Simulation summary

Q: What does GGA-PBEsol give for MgZnS2 in P3m1, no. 156 (under 2 GPa pressure) (remark: without LO-TO splitting)?
A: The highest zone-center phonon is 379 cm⁻¹.

Task: estimate the r²SCAN result for TaNbCo2Si2 in P-4m2, no. 115 (biaxial ε_∥ = -1.5%, (001) plane).
Answer: lattice constant a 3.897 Å, lattice constant c 5.658 Å, density 8.655 g/cm³, mean distance to the nearest neighbour 2.408 Å, shortest distance from Ta to its first shell of neighbours 2.409 Å and longest distance from Ta to its first shell of neighbours 2.409 Å

Task: estimate the LDA result for HfRhPtAu in Pmmm.
Answer: volume 15.5 Å³ per atom

Task: estimate the r²SCAN result for Al6N5As in P31m, no. 157.
Answer: lowest optical phonon at the zone centre (negative if imaginary) 182.0 cm⁻¹

Q: What does r²SCAN give for Ca3PbGa4O10 in P1, no. 1?
A: The volume is 12.5 Å³ per atom.

Q: What does OFR2 give for Mn2Ge in P63/mmc (+4.5% shear strain between [0001] and [11-20])?
A: The density of states within about 0.2 eV of the Fermi level is 0.731 states/eV per atom, the spin polarisation near the Fermi level is -13.09 %, the largest spin moment on one atom is 2.635 μB, the energy relative to the unstrained cell is 3.192 meV/atom and the shear stress is 1.726 GPa.

Task: estimate the HSE result for palladium monotelluride in Cmcm, no. 63.
Answer: density of states within about 0.2 eV of the Fermi level 0.324 states/eV per atom and mean Fermi velocity 6.761 10⁵ m/s

Q: What does r²SCAN give for InAlP2 in P3m1, no. 156 ([0001] axis strained by -2.25%, remaining dimensions unchanged)?
A: The computed smallest direct gap is 2.047 eV.
Experimentally, Al0.5In0.5P (alloy, F-43m) has a smallest direct gap of 2.61 eV (film, 6e+17 carriers per cm³, p-type cladding layer in laser structure, photoreflectance).